Simulation summary

With r2SCAN meta-GGA, we obtain for monoclinic VSbS$_2$ [No. 15] a formation energy of -0.76 eV per atom. Calculations on cubic Ga$_2$Ni [No. 225] with r2SCAN meta-GGA yield a formation energy of -0.32 eV per atom. Calculations on tetragonal Cd$_2$LaNaO$_4$ [No. 139] with r2SCAN meta-GGA yield a formation energy of -2.04 eV per atom. Calculations on trigonal Au$_2$EuBaAs$_2$ [No. 164] with r²SCAN+rVV10 yield a formation energy of -1.07 eV per atom. With r2SCAN meta-GGA, we obtain for La5In2Sn2 [Cmce] a formation energy of -0.71 eV per atom. With r2SCAN meta-GGA, we obtain for monoclinic Sn$_2$IrY$_2$ [No. 12] a formation energy of -0.89 eV per atom. With r2SCAN meta-GGA, we obtain for Tb2FeGa8 [P4/mmm, No. 123] a formation energy of -0.45 eV per atom. Calculations on Mg6AuGa5 [Cmmm] with r2SCAN meta-GGA yield a formation energy of -0.20 eV per atom. With r2SCAN meta-GGA, we obtain for KGeH3 [Pnma] a formation energy of -0.18 eV per atom. Calculations on Ag2CuZnCl6 [P1] with r2SCAN meta-GGA yield a formation energy of -0.85 eV per atom. Calculations on orthorhombic PtNi$_{14}$Mn [No. 38] with r2SCAN meta-GGA yield a formation energy of -0.04 eV per atom. Calculations on monoclinic TiCeBa$_2$O$_6$ [No. 12] with r2SCAN meta-GGA yield a formation energy of -3.41 eV per atom.